α-cristobalite SiO2(101) with 4.9 Q3 silanols (single Si-OH) per nm², reaction O-MoCl3(OH)* + H2O → O-MoCl2(OH)2* + HCl (co-reactant's ligand exchange; following O-H* + MoCl5 → O-MoCl4* + HCl and then O-MoCl4* + H2O → O-MoCl3(OH)* + HCl; the grafted Mo is bonded to one O of the surface), A = 1.63 nm² per surface cell; r2SCAN+rVV10; lower bound on the magnitude of the imaginary frequency at the transition state: 62 1/cm